With DFT (LDA), we obtain for NbZr3C4 (Pm-3m) an energy of mixing from ZrC and NbC in the Fm-3m structure of -2.569 meV/atom.